Computed values

Compound, Space group, Case, Method, Remark, Magnetic moment per atom [Bohr magnetons per atom], experimental value
In₂Ti₆N, -, "(111)-oriented film, about 10 Å thick (on the ordered crystal's own axes), with Fe for the outermost In", DFT-r2SCAN, doubtful, 0.0, -
β-BiFeO3, Pnma, "(100) surface, 11.1 Å film", r2SCAN+rVV10, not the ground state, 1.0, -
FeCsI₂Br, C2/m, -, PBEsol+SOC, -, 0.8, -
VCdI4, C2/m, "sheet, 2 layers", r2SCAN+D3(BJ), -, 0.5, -
L12 FeNi₃, Pm3̄m, -, DFT-PBEsol, -, 1.2, "saturation moment per atom 1.2 μB (Cu3Au type, 0 K, ordered state)"
RhCo3, Pm-3m, "(311) surface, 6.5 Å film", DFT-HSE06, -, 1.8, -
NaCl-type UAs, -, -, DFT-r2SCAN, -, 1.4, -
Pt₂FeV, Pmmn, "(100)-oriented surface, 6.4 Å film", DFT-PBEsol, doubtful, 0.5, -